Crystal, Symmetry, System, Functional, Result
Mg2ZnO3, Pmmm, at 6 GPa, vdW-DF-C09, computed E_g 2.60 eV
Al2B3N3P2, "Cm, No. 8", under 5 GPa pressure, r2SCAN, conduction-band effective mass 0.46 m₀
CoFe2O4, "Fd-3m, No. 227", under 5 GPa pressure, rigid-ion Morse (force field), V/N 10.0 Å³ per atom
Au3Cu3Sn2, "Amm2, No. 38", -, PBEsol, V/N 16.5 Å³ per atom